First-principles data

Formula	Symmetry	Theory	Remark	Result
Hf2NiSi2	C2/m	r2SCAN+rVV10	doubtful: it includes the strain energy of another functional's geometry	ΔEf -0.9 eV atom⁻¹
Y5ScAl2O2	Amm2	PBEsol	-	cell volume per atom 20 Å³/atom
Hf2TaWCr8	P-4m2	MS-B86bl	-	near-Fermi-level density of states (DOS, window half-width ≈ 0.4 eV) 0.830 states/eV per atom
Ag2HgSnS3Se	Cm	WC	-	theoretical E_gap 0.0 eV